Calculations on Ca-doped polar orthorhombic HfO₂ (Pca2₁) with Ca on 6.25% of cation sites and charge-compensating vacancies on 3.12% of O sites (ε = 0% (biaxial), (001) film, Hf₃₀Ca₂O₆₂ SQS supercell, uniform P reversal, oxygen moving across the cation planes via a Pbcm structure) with LDA (remark: not checked against measurements) yield a switching barrier of 156.2 meV per formula unit, an energy of the reversed state relative to the start, with the dopants left in place of -0.1 meV per formula unit and a spontaneous polarization (half the charge switched along c) of 64.4 μC/cm².
With HSE06-D3(BJ)//r²SCAN+rVV10, we obtain for the etch step (*Ge)SiH(OH)2 + HF(g) + H2O(g) → *GeH + H2O(g) + SiHF(OH)2(g) (HF breaking the last Si-Ge back bond, with H2O as the proton's relay) on H-terminated Ge(111) (one H per surface Ge atom) (supercell cross-section 1.25 nm²) (remark: its k-points omit Γ, so the gap may be too wide) a calculated gap of the thin slab with its surface states (before the step) of 1.82 eV, a highest occupied level of the slab (before the step, relative to vacuum) of -5.21 eV, a lowest unoccupied level of the slab (before the step, relative to vacuum) of -3.40 eV, a calculated gap of the thin slab with its surface states (after the step, with any gaseous product gone) of 1.82 eV, a highest occupied level of the slab (after the step, with any gaseous product gone, relative to vacuum) of -4.87 eV and a lowest unoccupied level of the slab (after the step, with any gaseous product gone, relative to vacuum) of -3.06 eV.
Calculations on a Zn atom (bonded to 4 O; 2.80 Å from the defect) at an O vacancy (charge +2; the missing O was bonded to 1 Ga and 3 Zn; nearest metals Ga at 2.2 Å, Zn at 2.7 Å, Zn at 2.8 Å, Zn at 2.8 Å and Zn at 3.1 Å) in a-GaZnO (Ga:Zn = 1:1) with HSE06 on r²SCAN geometries (remark: such values missed their lab check; a learned potential made the glass; includes a lasting rearrangement of the glass) yield a quadrupole coupling C_Q of ⁶⁷Zn of -13.3 MHz.
Calculations on Cd incorporated on the Ga sublattice neighboring Ge incorporated on the Ga sublattice (Cd_Ga–Ge_Ga) in wurtzite gallium nitride in P6₃mc (charge 0, atom: Cd with 4 N at 2.17 to 2.22 Å, part of the defect) with r²SCAN yield a Bader charge of Cd (ground state) of 0.99 e.
Calculations on the homogeneous gas reaction in which WBr₅ and SiH₂Cl₂ swap ligands to yield WHBr₄ and SiHBrCl₂ with ωB97X-D3(BJ) yield a W-H distance (new bond in the first product) of 1.67 Å, a W-H Mayer bond order (new bond in the first product) of 0.91, a Hirshfeld charge on the W in the first product of 0.38 e, a Si-Br distance (new bond in the second product) of 2.19 Å, a Si-Br Mayer bond order (new bond in the second product) of 1.21 and a Hirshfeld charge on the Si in the second product of 0.33 e.
With harmonic transition-state theory on optB88-vdW//rev-vdW-DF2, we obtain for the reaction Rh(MeCp)(chd)* → Rh(MeCp)* + chd* on Rh(211) precovered with 1.7 (MeCp) per nm² (1.78 nm² cell, chd: 1,3-cyclohexadiene) (remark: the same calculation in rev-vdW-DF2 missed its lab check on clean surfaces' barriers; the layer has a lower arrangement that the search missed; DFT didn't follow the whole path; may be too fast, as any rise to the separated fragments isn't counted) a log10 of the reaction probability per collision from the gas (300 °C, if the layer doesn't block it) of 0.0.
Calculations on perovskite-phase BaZrO₃ with 1 magnesium and 1 tungsten co-substituted for zirconium in every 8 formula units (stress-free C2/m structure, most stable ordering found, pseudocubic frame with a ≤ b ≤ c) with LDA (remark: the same calculation in r2SCAN+rVV10 missed its lab check) yield a soft-mode frequency along a of 74 cm-1, a soft-mode frequency along b of 74 cm-1, a soft-mode frequency along c of 119 cm-1, a soft-mode share of the ionic permittivity along a of 0.26, a soft-mode share of the ionic permittivity along b of 0.26 and a soft-mode share of the ionic permittivity along c of 0.27.
Calculations on Sc diffusion via vacancies in ruthenium aluminide (RuAl) in Pm-3m (substituting for Al, as a complex with a vacant Al site) with r²SCAN (remark: this method missed its lab check; a structure wasn't relaxed in its final electronic state; an upper bound; the vacancy wasn't relaxed in its final electronic state) yield an activation energy of diffusion at a fixed vacancy concentration of 3.33 eV.
With r²SCAN, we obtain for an O atom (bonded to 4 Zn; to 1 In and 3 Zn without the defect; 3.32 Å from the defect) at an O vacancy with one H 3.9 Å away (charge -1; as H on metal; the missing O was bonded to 1 In and 3 Zn; the metals nearest to the vacant site are In at 1.7 Å, Zn at 1.8 Å, In at 2.4 Å, In at 2.5 Å and Zn at 3.2 Å) in a-InZnO (In:Zn = 1:2) (remark: such values missed their lab check; a learned potential made the glass; it may ionize in a larger cell; metals trap two of the electrons, and in HSE06 such forms are almost never as stable as charge +1; includes a lasting rearrangement of the glass) a quadrupole coupling C_Q of ¹⁷O of -1.21 MHz and a field-gradient asymmetry η of 0.57.
Calculations on the surface reaction Ir(CF₃C(O)CC(CF₃)O)_ads → Ir_ads + CF₃C(O)CC(CF₃)O_ads on Ir(100) with optB88-vdW//rev-vdW-DF2 (remark: the same calculation in rev-vdW-DF2 missed its lab check) yield an activation barrier from the adsorbed reactant of 0.89 eV.
Calculations on the Σ3 (22-1)/(001)[1-10] asymmetric tilt grain boundary in fcc Cu (tension normal to the boundary at 0 K, lateral lattice fixed, 42-site bicrystal, minimum width 2.5 Å, boundary spacing 13 Å, 450 eV cutoff) with PBEsol (remark: not checked against measurements; usually a few % past an instability) yield an ideal tensile strength (the highest normal stress) of 22.7 GPa.
With LAK on r²SCAN geometries, we obtain for an O atom (bonded to 3 In and 1 Zn at 1.94 to 2.26 Å) in amorphous In-Ga-Zn-O (In:Ga:Zn = 2:3:1) (quenched structure 3, no defects) (remark: such values missed their lab check; a learned potential made the glass) a quadrupole coupling C_Q of ¹⁷O of -0.92 MHz.
Calculations on a surface Co atom (bonded to 9 Co, and to S of the adsorbate; 0.1 Å above the adsorbate-free surface's top heavy atom) beside intact adsorbed thiophene on bare Co(0001) (coverage 1.19 per nm²) with r²SCAN+rVV10 (remark: at best metastable, as a reacted form is lower) yield a shortest bond length Co-Co of 2.42 Å, a longest bond length Co-Co of 2.55 Å and a bond length Co-S (to the adsorbate) of 2.25 Å.
With LAK on r²SCAN geometries, we obtain for an O atom (bonded to 3 Ga; 3.91 Å from the defect) at interstitial H (charge -1; as a hydroxyl; nearest metals Ga at 2.4 Å, Ga at 2.4 Å, Ga at 2.5 Å, Ga at 3.0 Å and Ga at 3.2 Å) in a-Ga₂O₃ (remark: such values missed their lab check; a learned potential made the glass; metals trap two of the electrons) a quadrupole coupling C_Q of ¹⁷O of 5.14 MHz.
Calculations on the step running along the [1-11] direction on the (110) facet of tungsten disilicide (WSi₂) (single-layer step on vicinal C11b (4 3 -1), unreconstructed, L_terrace = 13.7 Å, PBEsol second-lowest-energy termination at midpoint chemical potentials, least-coordinated Si with CN 5, excess of 1 Si atom per step period over the stoichiometric count) with RPBE on rescaled PBEsol geometries (remark: such dipoles came out smaller than the few measured ones) yield a step dipole moment per period (positive if it lowers the work function) of -0.536 D.
Calculations on Al incorporated on the Zr sublattice neighboring C incorporated on the O sublattice (Al_Zr–C_O) in monoclinic zirconia (charge 0, spin 1/2, on the O site with 3 Zr at a mean 2.09 Å, about C1 symmetry, nucleus: Zr with 7 O at 2.06 to 2.29 Å and 1 C at 2.78 Å, 2.78 Å from the atom with the most spin) with HSE06 (remark: this charge is never the stable one; the isotropic part is numerically unsure by about 3 MHz; the isotropic part lacks core polarization) yield an isotropic ⁹¹Zr hyperfine coupling a of 11.6 MHz.
Calculations on a single adatom of Ti at a step of type A (square microfacet) on Mg(0001) with transition-state theory on PBEsol with r²SCAN+rVV10's prefactor (remark: the same calculation in r2SCAN+rVV10 missed its lab check on barriers; the adatom is metastable, as it's lower once it enters or rearranges the surface) yield a rate per path of hopping along the step's foot (25 °C) of 1.7e+07 s⁻¹, a rate per path of hopping along the step's foot (100 °C) of 1.9e+08 s⁻¹, a rate per path of hopping along the step's foot (250 °C) of 3.1e+09 s⁻¹ and a rate per path of hopping along the step's foot (400 °C) of 1.4e+10 s⁻¹.
With r²SCAN+rVV10, we obtain for a gain peak (mostly the O-H stretch of OH bonded to two Zn) in the infrared difference spectrum (after less before, reacting groups only, field normal to the surface, 20 cm-1 line width) of the step O-H* + O-AlMe2* → (O)2AlMe* + CH4 (earlier: AlMe3 monomer binds at O-H and loses Me as CH4) on amorphous InGaZnO₄ surface carrying 6.9 × 10¹⁴ OH/cm² (supercell cross-section 1.2 nm²) (remark: such values missed their lab check in r2SCAN+rVV10; one small patch, and a learned potential made the glass; noisy force constants; the product may have lower forms) a harmonic wavenumber of 3735 cm-1.
Calculations on a parallel bilayer of CdI2-type ZnCl2 on HfS2 in AbC CaB stacking (site order bottom to top, uppercase = anion, coherently strained layers) with LDA (remark: not checked against measurements) yield an energy relative to AbC AbC stacking of 49.49 meV per unit cell, an interlayer spacing between the facing atomic planes of 3.497 Å and an electrostatic potential step (vacuum above minus below) of 133.5 mV.
Calculations on the band of the Ge-H stretch of GeH bonded to three Si (one mode per cell) at the reacting site before the step Cl* + H* → HCl(g) (at two neighbouring top atoms (Ge-Cl and Ge-H)) on otherwise H-terminated Si(111) (supercell cross-section 1.2 nm²) with PBEsol (remark: not checked against measurements; rough, from few k-points) yield an infrared intensity (per cell, summed over both in-plane directions) of 0.1 km/mol.
Calculations on Ge on Si's site next to interstitial K in alpha-quartz SiO2 in P3221 (charge 0, spin 1/2, about C1 symmetry, nucleus: O with 1 Si at 1.60 Å, 1 Ge at 1.86 Å and 1 K at 2.46 Å, 1.86 Å from the atom with the most spin) with r²SCAN on HSE06 geometries (remark: this charge is never the stable one; in a test radical the isotropic part was over 25% off the all-electron value) yield an isotropic ¹⁷O hyperfine coupling a of -52.7 MHz and an axial ¹⁷O hyperfine coupling b (A∥ = a + 2b) of -6.83 MHz.
Calculations on Y incorporated on the Al sublattice neighboring a native O interstitial (Y_Al–Oᵢ) in alpha-alumina (charge +1, spin 1/2, about C1 symmetry, nucleus: O with 1 O at 1.32 Å, 2 Al at 1.90 to 2.09 Å and 1 Y at 2.44 Å, 1.32 Å from the atom with the most spin) with r²SCAN on HSE06 geometries (remark: in a test radical the isotropic part was over 25% off the all-electron value) yield an isotropic ¹⁷O hyperfine coupling a of -34.6 MHz and an axial ¹⁷O hyperfine coupling b (A∥ = a + 2b) of -50.1 MHz.
Calculations on h-BN-like BeO with 4.17% Zn substitution on the cation sublattice, layers constrained to be planar (zero stress, one Be₄₆Zn₂O₄₈ special quasirandom structure (SQS)) with r²SCAN+rVV10 (remark: not checked against measurements) yield a lattice constant a of 2.711 Å and a lattice constant c of 5.161 Å.
Calculations on migration of the Zn interstitial in nickel disilicide (NiSi₂) in Fm-3m with optB86b-vdW on r²SCAN geometries (remark: not checked against measurements) yield a migration barrier (in all three dimensions) of 1.01 eV and a solution energy at the highest saddle (against bulk Zn) of 4.34 eV.